Crystal  Space group  System  Theory  Remark  Result
Al7Co  Fm-3m  -  PBEsol  -  volume 14.7 Å³ per atom
W5Nb2  R-3m  under biaxial strain of +1% in the (0001) plane, other dimensions fixed  PBEsol  without LO-TO splitting  highest zone-center phonon 238 cm⁻¹
Ga2In3AsSb4  R3m  -  HSE06  -  volume 31.2 Å³ per atom
CsPbBr3 (cesium lead bromide)  R-3c  -1.5% equibiaxial strain in (0001)  PBEsol  without LO-TO splitting  highest zone-center phonon 161 cm⁻¹
Sn2TiHfC4  P3m1  -2% equibiaxial strain in (11-20)  HSE06  -  calculated band gap 1.78 eV
CdLiRbO2  P3m1  -  vdW-DF-cx  -  calculated band gap 1.24 eV
Ti2CaSrF10  C2  -  PBEsol  -  volume 15.5 Å³ per atom
IBrCl2  P-1  at 2 GPa  rVV10  -  volume 28.4 Å³ per atom